Task: estimate the PET-OMAD-S (machine-learned potential) result for a neutral Si vacancy in Zr4GaSi (I422) (24-atom cell, from the pure elements).
Answer: E<sub>f</sub> 3.6 eV

Q: What does r²SCAN give for a Nb dopant on a W site in WVO<sub>4</sub> (P-42<sub>1</sub>m, No. 113) (12.5% Nb)?
A: The lattice parameter along the a axis is 4.673 Å, the unit-cell edge length c is 5.976 Å, the ⟨d⟩ from the doped site to its 6 NNs is 2.003 Å and the relative change in mean atomic volume is 5.129 %.

Q: What does OFR2 give for L12 AuCu<sub>3</sub> (Pm-3m, No. 221)?
A: The density of states within about 0.4 eV of the Fermi energy is 0.285 states/eV per atom.

Task: estimate the HSE06 result for YLuGe<sub>2</sub>O<sub>7</sub> (C2, No. 5).
Answer: computed widest DOS gap near the Fermi level E<sub>F</sub> 5.728 eV and computed E<sub>gap</sub> (HOMO-LUMO) 5.728 eV

Task: estimate the r²SCAN result for neutral P on the Pd site in SrPd<sub>2</sub>GeP (I4mm, No. 107) (25-atom cell, from the pure elements).
Answer: E<sub>f</sub> 1.7 eV

Task: estimate the r²SCAN result for Cu<sub>2</sub>HfP<sub>2</sub> (C2/m, No. 12).
Answer: lattice parameter along the a axis 6.551 Å, b lattice parameter 3.782 Å, unit-cell edge length c 6.134 Å, mass density 8.032 g/cm3, mean distance to the closest neighbouring atom 2.371 Å and average distance between Cu and its 4 nearest neighbours 2.320 Å

Task: estimate the HSE06 result for CoAgAl<sub>2</sub> (Cmme, No. 67).
Answer: density of states within about 0.4 eV of the Fermi energy 0.120 states/eV per atom and highest Γ-point phonon frequency of the simulation cell 440.4 cm⁻¹

Q: What does PBEsol give for a Rh dopant on a Ni site in Rb<sub>3</sub>NiO<sub>2</sub> (P4<sub>2</sub>/mnm, No. 136) (1 in 4) (remark: doubtful: two programs disagree under PBEsol)?
A: The density of states within about 0.4 eV of the Fermi energy is 0.440 states/eV per atom, the spin polarization around the Fermi energy is -98.28 %, the M<sub>tot</sub> per cell is 5 μ_B and the largest on-site spin moment is 1.063 μ_B.

Q: What does r2SCAN+D3(BJ) give for a sheet of InGa2Te2Se (Cm) (2 layers)?
A: The computed band-gap energy is 1.5 eV.

Task: estimate the PBEsol result for Ni<sub>5</sub>GeAs<sub>2</sub> (Immm, No. 71).
Answer: θ<sub>D</sub>^el 384.0 K

Task: estimate the LDA result for an Al dopant on a Fe site (15-fold site) in eta-Fe<sub>5</sub>Si<sub>3</sub> (1 in 20) (remark: doubtful).
Answer: M<sub>tot</sub> per cell 24.01 μ_B

Task: estimate the r²SCAN result for FePt<sub>5</sub>Zn<sub>4</sub> (P4/mmm, No. 123).
Answer: density of states within about 0.2 eV of the Fermi energy 0.327 states/eV per atom, spin polarization around the Fermi energy -33.97 % and largest on-site spin moment 3.376 μ_B

Q: What does HSE06 give for a neutral Mg vacancy defect in Mg<sub>2</sub>Rh<sub>2</sub>Al (P4/mbm, No. 127) (40-atom cell, from the pure elements) (remark: doubtful: it includes the strain energy of another functional's geometry)?
A: The E<sub>f</sub> is 2.6 eV.

Task: estimate the r2SCAN+D3(BJ) result for the (110) surface of Cu<sub>2</sub>HgSiSe<sub>2</sub>Te<sub>2</sub> (Fmm2, No. 42) (5.9 Å film).
Answer: computed min. direct gap 0.445 eV

Task: estimate the GAM result for a Ni dopant on a Si site in β-Lu<sub>2</sub>Si<sub>2</sub>O<sub>7</sub> (1 in 6).
Answer: M<sub>tot</sub> per cell 4 μ_B and largest on-site spin moment 1.973 μ_B

Q: What does HSE06 give for a Sn dopant on a Mo site in double perovskite Ba<sub>2</sub>YMoO<sub>6</sub> (1 in 4)?
A: The density of states within about 0.4 eV of the Fermi energy is 0.185 states/eV per atom.

Task: estimate the PET-OMat-S (machine-learned potential) result for the (010) surface of Cs2Cu2SSe (Amm2) (8.0 Å film).
Answer: specific surface energy 0.3 J m-2

Q: What does HSE06 give for a Cl dopant on a F site in YSeF (P4/nmm, No. 129) (1 in 16)?
A: The computed widest DOS gap near the Fermi level E<sub>F</sub> is 1.873 eV and the computed E<sub>gap</sub> (HOMO-LUMO) is 1.873 eV.

Task: estimate the r2SCAN+SOC result for a neutral N vacancy (next to 2 Hf and 4 Zr) in HfZr3N2 (P-3m1) (36-atom cell, from the pure elements) (remark: doubtful: it includes the strain energy of another functional's geometry).
Answer: E<sub>f</sub> 4.1 eV

Q: What does r2SCAN+rVV10 give for CdO (Fm-3m)?
A: The density of states within about 0.4 eV of the Fermi energy is 0.202 states/eV per atom.

Q: What does r2SCAN+rVV10 give for a thin film exposing the (001) face of ReTe<sub>2</sub> (about 13 Å thick, with S for the outermost Te)?
A: The workfunction is 5.1 eV.

Q: What does PBEsol give for the (001) surface of FePSe (P2<sub>1</sub>/c, No. 14) (7.9 Å film)?
A: The specific surface energy is 0.9 J m-2.

Task: estimate the HSE06 result for a Si dopant on a Ge site (5-fold site) in Fe<sub>2</sub>Ge<sub>3</sub> (P-4c2, No. 116) (1 in 24).
Answer: substitution energy -0.5 eV

Q: What does r²SCAN give for the (11-20) surface of MgTi<sub>5</sub> (P-6m2, No. 187) (5.8 Å film)?
A: The workfunction is 3.3 eV.

Q: What does mBEEF give for the (11-20) surface of Th<sub>2</sub>N<sub>2</sub>Se (P-3m1, No. 164) (8.0 Å film) (remark: doubtful: it includes the strain energy of another functional's geometry)?
A: The specific surface energy is 1.0 J m-2.

Q: What does r2SCAN+SOC give for the (100) surface of InAl<sub>2</sub>NP<sub>2</sub> (I-4m2, No. 119) (3.7 Å film)?
A: The ionization energy is 4.9 eV.

Task: estimate the HSE06 result for Rh<sub>2</sub>PtIn (I4/mmm, No. 139).
Answer: density of states within about 0.4 eV of the Fermi energy 0.792 states/eV per atom

Q: What does PET-OMat-S (machine-learned potential) give for Cs<sub>3</sub>RbIr<sub>2</sub>Cl<sub>2</sub>Br<sub>10</sub> (Pmm2, No. 25)?
A: The polycrystalline shear wave velocity is 1.017 km s⁻¹ and the θ<sub>D</sub>^el is 102.6 K.

Task: estimate the LDA result for Nb<sub>3</sub>Co (Pm-3n, No. 223).
Answer: density of states within about 0.4 eV of the Fermi energy 1.038 states/eV per atom

Task: estimate the PBEsol result for WRu<sub>2</sub>Zn (P4/mmm, No. 123) (remark: without LO-TO splitting).
Answer: highest-frequency Γ mode without LO–TO splitting 221 cm⁻¹

Q: What does r²SCAN give for the (001) surface of K<sub>2</sub>PuCl<sub>6</sub> (C2/m, No. 12) (12.0 Å film) (remark: doubtful: the cells may differ in a second way, such as a distortion that only some of them made, so their differences needn't come from the stated change)?
A: The ionization energy is 6.5 eV.

Q: What does r²SCAN give for Sn substituting for Mg in Ba3MgO (Pm-3m) (1 in 8)?
A: The substitution energy is -2.2 eV.